Simulation summary

formula	symmetry	method	perceptual lightness L*	CIE a*	b* (CIELAB color)	C* value in CIELAB color space
BaIrO$_{3}$	P6$_{3}$mc, #186	r²SCAN	41	3	-10	10
Nb$_{3}$Mo$_{3}$Al$_{2}$	R32, #155	r²SCAN	79	2	-1	2
Ba$_{3}$Au$_{3}$Zn$_{8}$	C2/m, #12	r²SCAN	82	3	2	3
Pa$_{2}$N$_{2}$Po	I4/mmm, #139	r²SCAN	65	-1	-3	3